First-principles data

Calculations on the O–Zr complex (O_i–Zr_Ga) in monoclinic gallium oxide (charge +1, on the Ga site with 6 O at 1.94 to 2.07 Å and the O site with 3 Ga at 1.84 to 1.94 Å) with DFT (r2SCAN) (remark: such values missed their lab check) yield an O 1s binding energy shift from the defect-free crystal in the initial-state approximation, for one atom 2.9 Å from the defect centre (lower value of 2 site types at this distance) of 0.28 eV, an O 1s BE shift vs. defect-free bulk in the initial-state approximation (single atom 2.9 Å from the defect centre, higher-valued of 2 environments at this distance) of 0.59 eV, an O 1s E_B(defective) − E_B(pristine) in the initial-state picture for an atom 3.1 Å from the defect centre of 0.40 eV, an O 1s binding energy shift from the defect-free crystal in the initial-state approximation, for one atom 3.7 Å from the defect centre (lower value of 2 site types at this distance) of 0.25 eV, an O 1s BE shift vs. defect-free bulk in the initial-state approximation (single atom 3.7 Å from the defect centre, higher-valued of 2 environments at this distance) of 0.40 eV and an O 1s E_B(defective) − E_B(pristine) in the initial-state picture for an atom 4.8 Å from the defect centre of 0.48 eV.
With DFT (r2SCAN), we obtain for the Li–Lu complex (Li_i–Lu_Hf) in monoclinic hafnium oxide (charge 0) (remark: such values missed their lab check) an O 1s E_B(defective) − E_B(pristine) in the initial-state picture for an atom 5.6 Å from the defect centre of 0.19 eV.
Calculations on a vacancy of O next to a vacancy of O in rhombohedral LaAlO3 (space group R-3c) (charge 0) with DFT (r2SCAN) (remark: such values missed their lab check) yield an initial-state chemical shift of the O 1s binding energy with respect to the defect-free host, averaged over 2 atoms located 4.0 Å from the center of the defect of 0.15 eV.
Calculations on the Mg–Hf complex (Mg_Zr–Hf_Zr) in monoclinic zirconia (charge -2) with DFT (r2SCAN) (remark: such values missed their lab check) yield an O 1s E_B(defective) − E_B(pristine) in the initial-state picture for an atom 3.0 Å from the defect centre of -0.30 eV, an O 1s E_B(defective) − E_B(pristine) in the initial-state picture for an atom 3.2 Å from the defect centre of -0.79 eV, an O 1s binding energy shift from the defect-free crystal in the initial-state approximation, for one atom 3.3 Å from the defect centre (lower value of 2 site types at this distance) of -0.82 eV, an O 1s BE shift vs. defect-free bulk in the initial-state approximation (single atom 3.3 Å from the defect centre, higher-valued of 2 environments at this distance) of -0.34 eV, an O 1s E_B(defective) − E_B(pristine) in the initial-state picture for an atom 3.5 Å from the defect centre of -0.84 eV and an O 1s E_B(defective) − E_B(pristine) in the initial-state picture for an atom 3.6 Å from the defect centre of -0.36 eV.